Simulation summary

HfZrSe10, sheet, -0.5% biaxial strain in its plane | DFT (LDA) | mean distance to the closest neighbouring atom 2.532 Å | thickness between the outermost atoms 5.038 Å | shortest bond length from Hf to its first coordination sphere 2.670 Å | maximum distance from Hf to its first-shell neighbors 2.701 Å
AgRe4 [I4/mmm, tetragonal] | DFT-PBEsol | E_form 0.35 eV atom⁻¹